First-principles data

Pm2O3 (space group P-3m1) by DFT (r2SCAN) => average self-force constant of Pm 236 N/m, average self-force constant of O 151 N/m